Ga1 H5 Na2 [I-42d] was studied in DFT-HSE06, where its theoretical direct band gap equals 5.02 eV. I1 Mo1 S1 [P21/m] was studied in DFT-HSE06, where its theoretical direct band gap equals 1.50 eV. As2 Cs2 Pd1 [Cmcm] was studied in HSEsol, where its theoretical direct band gap equals 1.84 eV, its volumetric mass density equals 5.25 g cm⁻³ and its energy above the convex hull of competing phases equals -104 meV atom⁻¹. Within DFT-HSE06, Bi2 Cr1 O6 [I-42m] is found to have a theoretical direct band gap of 3.50 eV. Fe2 Mn1 S6 Sn1 [P-3m1] was studied in DFT-r2SCAN, where its theoretical direct band gap equals 0.37 eV. Br6 Li2 Pt1 [P-31m] was studied in HSE06+D3, where its theoretical direct band gap equals 2.81 eV, its volumetric mass density equals 5.23 g cm⁻³ and its energy above the convex hull of competing phases equals -44 meV atom⁻¹. AgBiS2 [R-3m] was studied in DFT-HSE06, where its theoretical direct band gap equals 1.85 eV. Be1 Fe1 K2 O4 [I-4] was studied in DFT-r2SCAN, where its theoretical direct band gap equals 0.97 eV. LaHBr2 [P63/mmc] was studied in rev-vdW-DF2, where its theoretical direct band gap equals 3.64 eV. Within DFT-HSE06, Ac1 Au1 Sn1 [F-43m] is found to have a theoretical direct band gap of 0.12 eV. Within HSE06+D3, rock-salt EuS [Fm-3m] is found to have a theoretical direct band gap of 0.66 eV and a volumetric mass density of 6.08 g cm⁻³. Experiment gives it a density of 5.7 g/cm³ (cubic). Within DFT-HSE06, InHf2NbO8 [P1] is found to have a theoretical direct band gap of 4.50 eV. Within DFT-r2SCAN, LiBeSb [P63mc] is found to have a theoretical direct band gap of 1.49 eV. Within DFT-HSE06, In1 Lu1 S2 [R-3m] is found to have a theoretical direct band gap of 2.60 eV. CdZnPN3 [P21] was studied in HSEsol, where its theoretical direct band gap equals 3.95 eV, its volumetric mass density equals 6.18 g cm⁻³ and its energy above the convex hull of competing phases equals 42 meV atom⁻¹. Rb3Lu(PO4)2 [P-3m1] was studied in DFT-HSE06, where its theoretical direct band gap equals 6.62 eV, its volumetric mass density equals 4.55 g cm⁻³ and its energy above the convex hull of competing phases equals -41 meV atom⁻¹.